First-principles data

Crystal	Case	Method	Remark	Electron affinity [eV]
GeBi₂Te₄	freestanding sheet, +2% biaxial strain in its plane	optB88-vdW	doubtful	4.81
MnI₂	freestanding sheet	PBEsol	not the ground state	4.36
BiAsSeTe2	sheet, on the lattice of BiSbSeTe2	PBEsol	-	4.92
Ti₂Se₃S	freestanding sheet, +3% biaxial strain in its plane	HSE06	-	5.36
Mo₂S₃Se	freestanding sheet	MS2	doubtful	4.57
HgPSe₂S	freestanding sheet	HSE06@PBE	-	3.98
GeP	freestanding sheet, +2.25% biaxial strain in its plane	LDA	-	4.37
Zr₃SeS₅	freestanding sheet	MS2	-	5.24
Ge₄P₂BrCl	freestanding sheet, +6% uniaxial strain in its plane, at right angles to a shortest lattice vector	r2SCAN	doubtful	4.31
Ge₂MoCrSe₆	freestanding sheet	HSE06	not the ground state	4.72
InSb₃Se₆	freestanding sheet	r²SCAN+D4	doubtful	4.56
InSe	freestanding sheet, +1.2% uniaxial strain in its plane, at right angles to a shortest lattice vector	PBE0@PBE	-	4.06
InTe	freestanding sheet, +1% biaxial strain in its plane	PBE	-	4.19
W₂S₃Se	freestanding sheet	HSE06	doubtful	3.89
GaSe	freestanding sheet, on the lattice of GaS	HSEsol	-	3.42
MoO₃	freestanding sheet	PBEsol	-	6.82
TiSTe	freestanding sheet, +3% uniaxial strain along a shortest lattice vector	BLYP	doubtful	4.64
WMo2S6	sheet	PBEsol	-	4.09
BiAsS3	sheet, on the lattice of BiSbS3	TPSS	-	4.99
CoNiBr₄	freestanding sheet, +1.5% biaxial strain in its plane	LDA+U	-	5.02
LaYGeI₂	freestanding sheet	HSE06@PBE	doubtful	4.23
As₂Se₃	freestanding sheet, +2.4% uniaxial strain in its plane, at right angles to a shortest lattice vector	PBE	-	4.53
MoS₂	freestanding sheet, +2.4% biaxial strain in its plane	PBE	-	4.62
CdMnCl₄	freestanding sheet, +1% uniaxial strain in its plane, at right angles to a shortest lattice vector	HSE06	-	3.17